Computed values

As2SeS2 (space group P21/c, monoclinic) / HSE06 + SOC / Seebeck coefficient at zero doping and 900 K with 1/τ(E) ∝ DOS(E) -897 μV K⁻¹